DFT results

At the r2SCAN shifted to the HSE06 gap level, Rb₂(AsF₆)Br (space group C2/m) shows a n(0) of 1.48, a clamped-ion dielectric permittivity ε(∞) of 2.20, an index of refraction at 589 nm of 1.50, a long-wavelength birefringence of 0.015, a refractive-index anisotropy at 589 nm of 0.016 and an Abbe's number of 50.
At the r2SCAN+rVV10 shifted to the HSE06 gap level, RbKSe3 (space group Cmc21) shows a n(0) of 2.31, a clamped-ion dielectric permittivity ε(∞) of 5.36, an index of refraction at 589 nm of 2.75, a long-wavelength birefringence of 0.686, a refractive-index anisotropy at 589 nm of 1.225 and an E_onset (direct absorption, α = 1/μm) of 1.74 eV.